Calculated properties

HSE06 gives the (010) V3B4 surface (space group Immm) (film 7.5 angstroms in thickness) a theoretical VBM–CBM gap of 0.0 eV.

HSE06+D3 gives a sheet of TiCl2 (space group C2/m) (2 layers) a theoretical VBM–CBM gap of 1.0 eV.

PBEsol predicts that a neutral In vacancy (site 2 of 4) in In5Al3N8 (space group Pm) (32-atom cell, from the pure elements) has a formation energy E_f of 6.3 eV.

r2SCAN gives HfNb2MoO6 (space group R3) a theoretical VBM–CBM gap of 0.0 eV.

rev-vdW-DF2 predicts that an yttrium dopant on a calcium site (Y_Ca) in CaPd2Ga3 (space group P6/mmm) (substituted fraction x = 1/6) has a density of states within about 0.4 eV of the Fermi energy of 0.429 states/eV per atom.

LDA predicts that a neutral silver-on-copper antisite (Ag_Cu) (site 3 of 3) in Ag2Cu3NiSn2 (space group Pm) (32-atom supercell, referenced to the pure elements) (remark: doubtful: it includes the strain energy of another functional's geometry) has a formation energy E_f of -0.2 eV.

r2SCAN predicts that a tungsten dopant on a chromium site (W_Cr) in K2Cr2O7 (potassium dichromate) (space group C2/c) (substituted fraction x = 1/8) has a theoretical largest Eg near the Fermi energy of 3.034 eV and a theoretical HOMO-LUMO energy gap ΔEHL of 3.034 eV.

LDA predicts that the (100) surface of NbPd4 (space group I4/m) (9.4 Å film) has a work function φ of 4.8 eV.

HSE06 predicts that a ruthenium dopant on an iron site (Ru_Fe) in Mo2FeB2 (molybdenum iron boride) (space group P4/mbm) (substituted fraction x = 1/6) has a density of states within about 0.4 eV of the Fermi energy of 0.358 states/eV per atom, a DOS spin polarization near EF of 17.46 %, a net magnetic moment of the simulation cell (spin only) of 14.72 μB and a maximum atom-resolved spin moment of 2.937 μB.

mBEEF predicts that the (001) RuGeSi surface (space group P4/nmm) (film 5.4 angstroms in thickness) has a density of states within about 0.2 eV of the Fermi energy of 0.524 states/eV per atom.

r2SCAN+D3(BJ)-ATM predicts that neutral interstitial nitrogen (N_i) in Sr2Mg2SiGe (space group P4mm) (24 atoms/cell) has a density of states within about 0.4 eV of the Fermi energy of 0.243 states/eV per atom.

r2SCAN predicts that Sc2SnO2 (space group I4/mmm) has a bulk elastic modulus of 80 GPa.